crystal, space group, system, theory, result
(112̄0) PtPdTe₂ surface, R3m, 6.0 Å film, LDA, density of states N(E) averaged over approximately E_F ± 0.2 eV 0.549 states/eV per atom
Rh₃W, P6₃/mmc, -, LDA, density of states N(E) averaged over approximately E_F ± 0.2 eV 0.740 states/eV per atom
ScNbB2, Pmn21, "(100) surface, 6.3 Å film", r²SCAN, density of states N(E) averaged over approximately E_F ± 0.2 eV 0.396 states/eV per atom
(001) cubic Ti₂C surface, -, 8.6 Å film, GGA-PBE, density of states N(E) averaged over approximately E_F ± 0.2 eV 0.612 states/eV per atom
TaAs, -, "film, in (100) orientation,, about 9 Å thick, with Ge for the outermost As", SCAN, density of states N(E) averaged over approximately E_F ± 0.2 eV 0.599 states/eV per atom
V, -, "film, in (110) orientation,, about 11 Å thick", GGA-PBE, density of states N(E) averaged over approximately E_F ± 0.2 eV 1.714 states/eV per atom
CdI2-type FeI₂, -, "two-dimensional (2D) nanosheet, 2 layers", LDA, density of states N(E) averaged over approximately E_F ± 0.2 eV 1.299 states/eV per atom; spin polarization near the Fermi level -95.11 %; largest local spin magnetic moment μ_spin 3.376 μB
(100) Al₂NiTa surface, I4̄m2, 5.6 Å film, GGA-PBE, density of states N(E) averaged over approximately E_F ± 0.2 eV 0.705 states/eV per atom